Ga dangling bond with two As and one O back-bond near the Al₂O₃/Ga-terminated GaAs(001) interface, 0.8 Å into the GaAs from interface 1, the upper cation-terminated (001) face of GaAs against Al2O3, total charge 0, reaction: Ga-H + H′2 → Ga-H′ + HH′ / HSE06 hybrid DFT (remark: one path at one site in one model; a doubtful saddle; no saddle lies above both ends; not checked against measurements) / transition state (TS) energy with the non-interacting neutral passivated defect and H₂ gas molecule as the reference 1.66 eV
a Si dangling bond (backed by two Si and one O) near the interface of HfO2 on Si(001), 0.6 Å into the Si from interface 2, the lower (001) face of Si against HfO2, total charge 0, reaction: Si-H + H′2 → Si-H′ + HH′ / RPBE (remark: one path at one site in one model; the same calculation in HSE06 missed its lab check) / transition state (TS) energy with the non-interacting neutral passivated defect and H₂ gas molecule as the reference 2.40 eV